At the PBE0-D3(BJ) level, the gas-phase reaction Pb(NMe2)4 → PbH(NMe2)3 + MeN=CH2 (remark: not checked against measurements) shows a reaction enthalpy at 298 K of 77.5 kJ/mol and a ΔrS(298 K, 1 bar) of 186 J/(mol K).
At the CCSD(T)//PBE0-D3(BJ) level, the gas-phase reaction SiF3CH3 → SiF2CH2 + HF (remark: not checked against measurements) shows a reaction enthalpy at 298 K of 431.9 kJ/mol.
According to ωB97M-V//ωB97X-D3(BJ), the gas-phase reaction MoF6 + Si(NH2)(OSiH3)3 → Mo(NHSi(OSiH3)3)F5 + HF (second reactant: a molecular model of an amino group on oxide; surface modeled: silicon oxynitride) (remark: not checked against measurements) has an enthalpy of reaction at 298 K of 19.9 kJ/mol, a ΔG_rxn (100 °C, 1 bar) of 33.5 kJ/mol, a ΔG_rxn (200 °C, 1 bar) of 37.7 kJ/mol, a ΔG_rxn (300 °C, 1 bar) of 41.8 kJ/mol and a ΔG_rxn (400 °C, 1 bar) of 45.9 kJ/mol.
At the ωB97M-V//ωB97X-D3(BJ) level, the gas-phase reaction Si(CH3)3(N(CH3)2) + Si(OH)(OSiH3)3 → Si(CH3)3(OSi(OSiH3)3) + HN(CH3)2 (second reactant: a molecular model of a lone silanol; surface modeled: silica) (remark: not checked against measurements) shows an enthalpy of reaction at 298 K of -75.6 kJ/mol, a ΔG_rxn (100 °C, 1 bar) of -64.3 kJ/mol, a ΔG_rxn (200 °C, 1 bar) of -60.8 kJ/mol, a ΔG_rxn (300 °C, 1 bar) of -57.1 kJ/mol and a ΔG_rxn (400 °C, 1 bar) of -53.3 kJ/mol.
According to ωB97M(2)//PBE0-D3(BJ), the gas-phase reaction GeCl3(NiPr2) → GeCl3(NHiPr) + propene (remark: not checked against measurements) has a reaction enthalpy at 298 K of 67.1 kJ/mol.
At the ωB97M(2)//PBE0-D3(BJ) level, the gas-phase reaction W(NtBu)2(NMe2)2 + SiH4 → W(NtBu)2H(NMe2) + SiH3(NMe2) (remark: not checked against measurements) shows a reaction enthalpy at 298 K of 21.8 kJ/mol.
According to r²SCAN-D4//PBE0-D3(BJ), the gas-phase reaction ScH3 + NH3 → ScH2(NH2) + H2 (remark: not checked against measurements) has a reaction enthalpy at 298 K of -128.7 kJ/mol.
According to PBE0-D3(BJ)//ωB97X-D3(BJ), the protolytic elimination of HCl from SiHCl3 + HN(CH3)2 to form SiHCl2N(CH3)2 in the gas phase has an enthalpy of reaction at 298 K of 16.5 kJ/mol.
At the r²SCAN-D4//PBE0-D3(BJ) level, the gas-phase reaction CH3CHCHC(CH3)O → CH3C(O)CHCHCH2 + H (remark: not checked against measurements) shows a reaction enthalpy at 298 K of 328.7 kJ/mol.
According to ωB97M(2)//PBE0-D3(BJ), the gas-phase reaction SrCp2 + H2O → SrCp(OH) + CpH (remark: not checked against measurements) has a reaction enthalpy at 298 K of 68.7 kJ/mol.
According to CCSD(T)//PBE0-D3(BJ), the gas-phase reaction AlH(CH3)2 → Al(CH3)2 + H (remark: not checked against measurements) has a reaction enthalpy at 298 K of 357.3 kJ/mol.
At the ωB97M-V//ωB97X-D3(BJ) level, the metathesis reaction InCl3 + BH3 → InHCl2 + BH2Cl in the gas phase (remark: not checked against measurements) shows an enthalpy of reaction at 298 K of -12.8 kJ/mol, a ΔG_rxn (100 °C, 1 bar) of -21.4 kJ/mol, a ΔG_rxn (200 °C, 1 bar) of -24.1 kJ/mol, a ΔG_rxn (300 °C, 1 bar) of -26.9 kJ/mol and a ΔG_rxn (400 °C, 1 bar) of -29.7 kJ/mol.
According to r²SCAN+rVV10//PBE0-D3(BJ), the gas-phase reaction SiH2(CH3)2 → SiH(CH3)2 + H (remark: not checked against measurements) has a reaction enthalpy at 298 K of 372.6 kJ/mol.
According to CCSD(T)//PBE0-D3(BJ), the gas-phase reaction cyclo[CH(CH3)CH2CH2CH2CH2CH2] → cyclo[C(CH3)CH2CH2CH2CH2CH] + H2 (remark: not checked against measurements) has a reaction enthalpy at 298 K of 114.1 kJ/mol.
According to PBE0-D3(BJ)//ωB97X-D3(BJ), the addition reaction WO2Cl2 + Si2H6 → WO(SiH3O)(SiH3)Cl2 in the gas phase (remark: not checked against measurements) has an enthalpy of reaction at 298 K of -64.5 kJ/mol.
At the r²SCAN-D4//ωB97X-D3(BJ) level, the homogeneous gas reaction ScCl3 + H → ScCl2 + HCl (abstraction by H) (remark: the same calculation in ωB97M-V missed its lab check on transition metals' reaction enthalpies) shows an enthalpy of reaction at 298 K of 83.9 kJ/mol.
At the r²SCAN+rVV10//PBE0-D3(BJ) level, the gas-phase reaction cyclo[CH2CH2CH2CH2CHCH] → cyclo[CH2CH2CHCH2CHCH] + H (remark: not checked against measurements) shows a reaction enthalpy at 298 K of 387.0 kJ/mol.
At the CCSD(T)//ωB97X-D3(BJ) level, the gas-phase oxidative addition Rh(MeCp) + HCl → RhH(MeCp)Cl (remark: the same calculation in ωB97M-V missed its lab check on transition metals' reaction enthalpies) shows an enthalpy of reaction at 298 K of -221.5 kJ/mol.
At the r²SCAN-D4//ωB97X-D3(BJ) level, the gas-phase ligand exchange Pt(acac)2 + AlCl3 → Pt(acac)Cl + Al(acac)Cl2 (acac: acetylacetonate) (remark: not checked against measurements) shows an enthalpy of reaction at 298 K of -6.5 kJ/mol.
According to CCSD(T)//ωB97X-D3(BJ), the gas-phase abstraction SiHF3 + H → SiF3 + H2 has an enthalpy of reaction at 298 K of -11.5 kJ/mol.
At the CCSD(T)//PBE0-D3(BJ) level, the gas-phase reaction Zr(vinyl)(NMe2)3 → ZrH(NMe2)3 + C2H2 (remark: not checked against measurements) shows a reaction enthalpy at 298 K of 173.9 kJ/mol.
At the optB88-vdW//PBE0-D3(BJ) level, the gas-phase reaction OCHNCO → HCO + NCO (remark: not checked against measurements) shows a reaction enthalpy at 298 K of 384.6 kJ/mol.
According to ωB97M-V//ωB97X-D3(BJ), the abstraction reaction Al(C2H5)3 + OH → Al(C2H4)(C2H5)2 + H2O in the gas phase has an enthalpy of reaction at 298 K of -129.9 kJ/mol, a ΔG_rxn (100 °C, 1 bar) of -130.6 kJ/mol, a ΔG_rxn (200 °C, 1 bar) of -131.5 kJ/mol, a ΔG_rxn (300 °C, 1 bar) of -132.7 kJ/mol and a ΔG_rxn (400 °C, 1 bar) of -133.9 kJ/mol.
At the ωB97M-V//PBE0-D3(BJ) level, the gas-phase reaction SeH(NEtMe) → Se + HNEtMe (remark: not checked against measurements) shows a reaction enthalpy at 298 K of 119.2 kJ/mol, a reaction Gibbs free energy at 298 K and 1 bar of 80 kJ/mol, a reaction Gibbs free energy at 500 K and 1 bar of 54 kJ/mol and a reaction Gibbs free energy at 700 K and 1 bar of 28 kJ/mol.